Simulation summary

Q: What does rev-vdW-DF2 give for SnSeO (space group P3m1)?
A: The V/N is 18.3 Å^3/atom.